Simulation summary

We ran PW91 on ordered Bi2Se1.5S1.5 (P2/m, monoclinic) (remark: doubtful: it includes the strain energy of another functional's geometry) and found that its energy of mixing ΔE_mix (reference states: Bi2Se3 and Bi2S3, both in space group R-3m) is 6.177 meV atom⁻¹.